Computed values

compound & case & functional & remark & result \\
\hline
thermal atomic layer deposition of NiSi$_{2}$ from NiCl$_{2}$ followed by SiH$_{3}$N(CH$_{3}$)$_{2}$ on the Si-terminated NiSi$_{2}$(111) surface & doses: 10 Pa for 2 s then 100 Pa for 10 s, with 5 s purges & a mean-field microkinetic model on r²SCAN+rVV10//rev-vdW-DF2 (worse than guessing on published processes) & this model missed its lab check; growth from the precursor alone may be false; some by-products' volatility is assumed; saturation is unsure, as dense layers rebuild the surface; self-limited growth; the amount may depend on the film's assumed reach & net Ni atom uptake per ALD cycle at 200 °C 9.3 atoms/nm²; net Si atom uptake per ALD cycle at 200 °C 19 atoms/nm²; net Ni atom uptake per ALD cycle at 300 °C 21 atoms/nm²; net Si atom uptake per ALD cycle at 300 °C 42 atoms/nm²; net Ni atom uptake per ALD cycle at 400 °C 28 atoms/nm²; net Si atom uptake per ALD cycle at 400 °C 56 atoms/nm² \\
thermal ALD of NiSi on Ni/Si-terminated NiSi(111) using Ni(CO)$_{4}$ and then SiH$_{3}$N(CH$_{3}$)$_{2}$ & doses: 10 Pa for 2 s then 100 Pa for 10 s, with 5 s purges & a mean-field microkinetic model on r²SCAN+rVV10//rev-vdW-DF2 (worse than guessing on published processes) & this model missed its lab check; growth from the precursor alone may be false; the model has no sink for the precursor's carbon, so any that stays limits growth; saturation is unsure, as dense layers rebuild the surface; no growth of NiSi, with solid C favoured; that may be false, as this functional puts deposition too far uphill; not yet steady & net Ni atom uptake per ALD cycle at 100 °C 0.00 atoms/nm²; net Si atom uptake per ALD cycle at 100 °C 0.018 atoms/nm²; net Ni atom uptake per ALD cycle at 200 °C 0.034 atoms/nm²; net Si atom uptake per ALD cycle at 200 °C 0.067 atoms/nm² \\
thermal ALD of Ni2Si on Ni-terminated δ-Ni2Si(100) (axes b < a < c) from Ni(EtCp)2, then SiH4 & doses: 10 Pa for 2 s then 100 Pa for 10 s, with 5 s purges & a mean-field microkinetic model on r²SCAN+rVV10//rev-vdW-DF2 (worse than guessing on published processes) & this model missed its lab check; growth from the precursor alone may be false; the model has no sink for the precursor's carbon, so any that stays limits growth; saturation is unsure, as dense layers rebuild the surface; no growth of Ni2Si, with solid SiC favoured; that may be false, as this functional puts deposition too far uphill & net Ni atom uptake per ALD cycle at 300 °C 0.00 atoms/nm²; net Si atom uptake per ALD cycle at 300 °C 0.00 atoms/nm² \\